First-principles data

gamma-Nb4N3, Se at infinite dilution | r2SCAN meta-GGA | dissolution energy of selenium 1.24 eV | heat of solution of selenium at its solubility limit 2.68 eV | volume change per Se solute atom 7.7 Å^3